the surface obtained by adsorbing 5.0 HBr per nm² on bare a-HfO$_{2}$ (simulation cell with a 1.20 nm² cross-section parallel to the surface) was studied in r2SCAN+rVV10 (remark: a rebuilt layer, which a real surface needn't reach; from a provisional projection; one patch of a glass that a learned potential made), where its average ICOHP of uncleaved oxygen–hafnium back bonds before the surface is modified (raised surface O with 1 added H attached) equals -5.12 eV and its bond-averaged ICOHP after modification between a lifted surface O bound to 1 added H and the Hf neighbours to which it is still back-bonded equals -4.52 eV.